| compound | case | method | length of the new Ge-Si bond in the product (shorter of two) [Å] | length of the new Ge-Si bond in the product (longer of two) [Å] |
|---|---|---|---|---|
| otherwise H-terminated Si(001)-(2×1) with rebonded SB steps | reaction GeH2(g) → GeH2* (addition to dangling bonds; the Ge atom bridges the two sites) at the two atoms of the upper terrace's last dimer (bare Si and bare Si), surface supercell of 4.73 nm² | r2SCAN+rVV10 | 2.38 | 2.38 |